crystal, space group, case, functional, remark, result
Sr2Pt2Cd, Immm, "r2SCAN structure, axes a < b < c", r2SCAN with spin–orbit coupling, -, "specific Sharvin conductance, (001) plane 0.301 ×10¹⁵ S/m²; specific Sharvin conductance, (100) plane 0.486 ×10¹⁵ S/m²; specific Sharvin conductance, (010) plane 0.478 ×10¹⁵ S/m²; specific Sharvin conductance, (110) plane 0.501 ×10¹⁵ S/m²; specific Sharvin conductance, (101) plane 0.479 ×10¹⁵ S/m²; specific Sharvin conductance, (011) plane 0.448 ×10¹⁵ S/m²"
an O vacancy holding two H in amorphous In-Ga-Zn oxide (In:Ga:Zn = 4:2:3), -, "Fermi level at the conduction band minimum, against ½O2 and ½H2", HSE, a learned potential made the glass; not checked against measurements, standard deviation of the defect formation energy across sites (q = +2) 0.36 eV; standard deviation of the defect formation energy across sites (q = 0) 0.42 eV